First-principles data

Calculations on the reactant complex of the gas-phase reaction Hf(CH3O)3Cp + Si(OH)(CH3)(OSiH3)2 → Hf(OSi(CH3)(OSiH3)2)(CH3O)2Cp + CH3OH (singlet; second reactant: a molecular model of a silanol beside a methyl; surface modeled: a low-k organosilicate) with PW6B95-D3(BJ)//ωB97X-D3(BJ) (remark: not checked against measurements) yield an enthalpy at 298 K relative to the separated reactants of -62.5 kJ/mol. Calculations on interstitial Hf in diamond cubic Si (space group Fd-3m) (in its lowest form at each charge) with hybrid DFT (HSE06) (remark: the spin is unsure) yield a relaxation volume (charge +1, Fermi level at the valence band top) of 14.0 Å³, a relaxation volume (charge +1, Fermi level at the conduction band bottom) of 11.1 Å³, a slope of the formation energy with tensile biaxial strain in the (001) plane (charge +1, Fermi level at the valence band top) of -108 meV/% and a slope of the formation energy with tensile strain under uniaxial stress along [110] (charge +1, Fermi level at the valence band top) of -50 meV/%. Calculations on the band of the Mo-N stretch of N bonded to two C and Mo (mixed with the rock of CH3 bonded to C; skeletal bend at Mo bonded to three N and O; one mode per cell) at the reacting site after the step O-H* + Mo(NtBu)2(NMe2)2 → O-Mo(NtBu)2(NMe2)* + HNMe2 on α-cristobalite SiO2(101) with 4.9 single silanols per nm² (1.6 nm² cell) with DFT-PBEsol (remark: not checked against measurements; the product may have lower forms; rough, from few k-points) yield an infrared intensity (per cell, summed over both in-plane directions) of 24 km/mol. With ωB97M-V/SMD//B3LYP-D4, we obtain for the aqueous cleavage of the Si-C bond of SiF3-CH3 (a cluster model of a low-k organosilicate) by acid hydrolysis with H3O⁺ (1 further explicit water, etchant at 1 mol/L, associative path) (remark: this method missed its lab check; a structure keeps a stray imaginary mode; with so few waters the separated reactants lie too high, so the etchant seems too reactive) a Gibbs energy of the product complex relative to the separated reactants (25 °C) of -8.8 kJ/mol. With DFT (r2SCAN), we obtain for the recoil ejection of F from the surface of initially bare TiN(100), then modified (added F: 11.2 per nm²) (kick along the outward normal to the F atom, which has 1 F-Ti bond to the surface and is outermost, 0.71 nm² cell at 0 K) (remark: not checked against measurements) a frozen-atom removal energy (to take neutral F far away with every atom frozen) of 5.57 eV. With DFT (LDA), we obtain for a perovskite superlattice with SrTiO₃ and BaZrO₃ layered parallel to the (001) plane (1 and 1 cation planes in turn, stress-free, space group Pc, pseudocubic axes a ≤ b, single domain at 0 K and fixed strain) (remark: the same calculation in r2SCAN+rVV10 missed its lab check; the cell is polar, so this may be a frozen ferroelectric's response; omits the quantum motion that keeps real SrTiO3 non-polar) a lowest principal static permittivity of 34.5, a middle principal static permittivity of 48.5 and a highest principal static permittivity of 48.9. With DFT-PBEsol, we obtain for wurtzite Al₀.₆₇Sc₀.₃₃N doped with 8.33% Y on the cation sites ((0001) thin film, in-plane biaxial strain -1%, one Al₂₈Sc₁₆Y₄N₄₈ quasirandom supercell, homogeneous ferroelectric switching along the path through the planar h-BN-like configuration) (remark: not checked against measurements) a switching barrier of 241.5 meV per formula unit and an energy of the reversed state relative to the start, with the dopants left in place of 4.7 meV per formula unit. With CCSD(T)//ωB97X-D3(BJ), we obtain for the gas-phase dissociative electron attachment e⁻ + SnO(OH)2 → Sn(OH)2⁻ + O (remark: not checked against measurements) a thermochemical threshold energy at 0 K of 1.96 eV.